Simulation summary

When SrMgMnPt$_2$ (I$\bar{4}$m2) is calculated with PET-OMat-S (machine-learned potential) (remark: not the ground state), the formation enthalpy is -0.61 eV atom⁻¹.
When Hf$_2$ZrTiSe$_8$ (P3m1) is calculated with MACE-MPA-0 (machine-learned potential) (remark: doubtful: it includes the strain energy of another functional's geometry), the formation enthalpy is -1.27 eV atom⁻¹.